Crystal, System, Method, Remark, Result
gaseous BHBr, name: bromohydridoboron, binary-encounter-Bethe (BEB) theory on G0W0 levels//ωB97X-D3(BJ), not checked against measurements, total electron-impact ionization cross section at 10 eV 0.138 Å²; total electron-impact ionization cross section at 12 eV 0.378 Å²; total electron-impact ionization cross section at 15 eV 1.38 Å²; total electron-impact ionization cross section at 20 eV 3.08 Å²; total electron-impact ionization cross section at 30 eV 5.19 Å²; total electron-impact ionization cross section at 50 eV 6.58 Å²
gaseous BeI, name: beryllium monoiodide, binary-encounter-Bethe (BEB) theory on G0W0 levels//ωB97X-D3(BJ), not checked against measurements, total electron-impact ionization cross section at 10 eV 0.217 Å²; total electron-impact ionization cross section at 12 eV 1.12 Å²; total electron-impact ionization cross section at 15 eV 2.81 Å²; total electron-impact ionization cross section at 20 eV 4.85 Å²; total electron-impact ionization cross section at 30 eV 6.99 Å²; total electron-impact ionization cross section at 50 eV 7.92 Å²
gaseous MoCl(NH2), name: amidochloromolybdenum, binary-encounter-Bethe (BEB) theory on G0W0 levels//ωB97X-D3(BJ), not checked against measurements, total electron-impact ionization cross section at 10 eV 0.402 Å²; total electron-impact ionization cross section at 12 eV 1.30 Å²; total electron-impact ionization cross section at 15 eV 3.34 Å²; total electron-impact ionization cross section at 20 eV 6.25 Å²; total electron-impact ionization cross section at 30 eV 9.78 Å²; total electron-impact ionization cross section at 50 eV 12.3 Å²
gaseous AsH(CF3), name: hydrido(trifluoromethyl)arsenic, binary-encounter-Bethe (BEB) theory on G0W0 levels//ωB97X-D3(BJ), not checked against measurements, total electron-impact ionization cross section at 10 eV 0.00729 Å²; total electron-impact ionization cross section at 12 eV 0.240 Å²; total electron-impact ionization cross section at 15 eV 0.894 Å²; total electron-impact ionization cross section at 20 eV 2.35 Å²; total electron-impact ionization cross section at 30 eV 5.10 Å²; total electron-impact ionization cross section at 50 eV 7.73 Å²
gaseous GeCl(NMe2), name: chloro(dimethylamido)germanium, binary-encounter-Bethe (BEB) theory on Hartree-Fock orbitals with an ωB97M-V threshold, not checked against measurements, total electron-impact ionization cross section at 10 eV 0.182 Å²
gaseous BClI, name: chloroiodoboron, binary-encounter-Bethe (BEB) theory on G0W0 levels//ωB97X-D3(BJ), not checked against measurements, total electron-impact ionization cross section at 10 eV 0.175 Å²; total electron-impact ionization cross section at 12 eV 0.883 Å²; total electron-impact ionization cross section at 15 eV 2.51 Å²; total electron-impact ionization cross section at 20 eV 5.20 Å²; total electron-impact ionization cross section at 30 eV 8.47 Å²; total electron-impact ionization cross section at 50 eV 10.5 Å²
gaseous RuF2(CO)4, name: tetracarbonyldifluororuthenium, binary-encounter-Bethe (BEB) theory on G0W0 levels//ωB97X-D3(BJ), not checked against measurements, total electron-impact ionization cross section at 10 eV 0.00184 Å²; total electron-impact ionization cross section at 12 eV 0.332 Å²; total electron-impact ionization cross section at 15 eV 1.52 Å²; total electron-impact ionization cross section at 20 eV 4.44 Å²; total electron-impact ionization cross section at 30 eV 10.4 Å²; total electron-impact ionization cross section at 50 eV 16.3 Å²
gaseous ZrCl2(NMe2)2, name: dichlorobis(dimethylamido)zirconium, binary-encounter-Bethe (BEB) theory on G0W0 levels//ωB97X-D3(BJ), not checked against measurements, total electron-impact ionization cross section at 10 eV 0.283 Å²; total electron-impact ionization cross section at 12 eV 1.21 Å²; total electron-impact ionization cross section at 15 eV 4.57 Å²; total electron-impact ionization cross section at 20 eV 11.0 Å²; total electron-impact ionization cross section at 30 eV 20.0 Å²; total electron-impact ionization cross section at 50 eV 27.1 Å²
gaseous SiCl2(py), name: dichloro(pyridine)silicon, binary-encounter-Bethe (BEB) theory on G0W0 levels//ωB97X-D3(BJ), not checked against measurements, total electron-impact ionization cross section at 10 eV 0.533 Å²; total electron-impact ionization cross section at 12 eV 1.72 Å²; total electron-impact ionization cross section at 15 eV 4.80 Å²; total electron-impact ionization cross section at 20 eV 10.1 Å²; total electron-impact ionization cross section at 30 eV 17.4 Å²; total electron-impact ionization cross section at 50 eV 23.0 Å²
gaseous AsH2(OSiMe3), name: (trimethylsiloxy)arsine, binary-encounter-Bethe (BEB) theory on G0W0 levels//ωB97X-D3(BJ), not checked against measurements, total electron-impact ionization cross section at 10 eV 0.00748 Å²; total electron-impact ionization cross section at 12 eV 0.639 Å²; total electron-impact ionization cross section at 15 eV 2.61 Å²; total electron-impact ionization cross section at 20 eV 7.20 Å²; total electron-impact ionization cross section at 30 eV 13.5 Å²; total electron-impact ionization cross section at 50 eV 18.4 Å²
gaseous MnI2, name: manganese diiodide, binary-encounter-Bethe (BEB) theory on G0W0 levels//ωB97X-D3(BJ), not checked against measurements, total electron-impact ionization cross section at 10 eV 0.0481 Å²; total electron-impact ionization cross section at 12 eV 1.74 Å²; total electron-impact ionization cross section at 15 eV 4.58 Å²; total electron-impact ionization cross section at 20 eV 8.14 Å²; total electron-impact ionization cross section at 30 eV 12.2 Å²; total electron-impact ionization cross section at 50 eV 14.4 Å²
gaseous ZrMeCl, name: chloro(methyl)zirconium, binary-encounter-Bethe (BEB) theory on Hartree-Fock orbitals with an ωB97M-V threshold, not checked against measurements; its ionization threshold is unsure; a ground state's spin is unsure, total electron-impact ionization cross section at 10 eV 0.989 Å²; total electron-impact ionization cross section at 12 eV 1.73 Å²
gaseous Sb(SH)3, name: tris(sulfanyl)antimony, binary-encounter-Bethe (BEB) theory on G0W0 levels//ωB97X-D3(BJ), not checked against measurements, total electron-impact ionization cross section at 10 eV 0.266 Å²; total electron-impact ionization cross section at 12 eV 1.70 Å²; total electron-impact ionization cross section at 15 eV 4.68 Å²; total electron-impact ionization cross section at 20 eV 9.20 Å²; total electron-impact ionization cross section at 30 eV 14.6 Å²; total electron-impact ionization cross section at 50 eV 17.8 Å²
gaseous InH3(PH3), name: trihydrido(phosphine)indium, binary-encounter-Bethe (BEB) theory on G0W0 levels//ωB97X-D3(BJ), not checked against measurements, total electron-impact ionization cross section at 10 eV 0.0124 Å²; total electron-impact ionization cross section at 12 eV 0.854 Å²; total electron-impact ionization cross section at 15 eV 2.27 Å²; total electron-impact ionization cross section at 20 eV 4.89 Å²; total electron-impact ionization cross section at 30 eV 8.19 Å²; total electron-impact ionization cross section at 50 eV 10.5 Å²
gaseous IrO(OH)2, name: dihydroxooxoiridium, binary-encounter-Bethe (BEB) theory on Hartree-Fock orbitals with an ωB97M-V threshold, not checked against measurements, total electron-impact ionization cross section at 10 eV 0.0136 Å²
gaseous RhS, name: rhodium monosulfide, binary-encounter-Bethe (BEB) theory on G0W0 levels//ωB97X-D3(BJ), not checked against measurements, total electron-impact ionization cross section at 10 eV 0.660 Å²; total electron-impact ionization cross section at 12 eV 1.89 Å²; total electron-impact ionization cross section at 15 eV 3.85 Å²; total electron-impact ionization cross section at 20 eV 6.31 Å²; total electron-impact ionization cross section at 30 eV 9.27 Å²; total electron-impact ionization cross section at 50 eV 11.2 Å²